According to HSE06, BaZn2GeSi (I4mm, #107) has a density of states within about 0.4 eV of the Fermi energy of 0.140 states/eV per atom.